Compound & Symmetry & Theory & Remark & Most imaginary phonon frequency [cm-1] & Highest phonon frequency [cm-1] & Highest longitudinal phonon frequency at gamma [cm-1] \\
\hline
MgWO4 & C2/c & DFT (r2SCAN) & has imaginary modes & -141 & 938 & 938 \\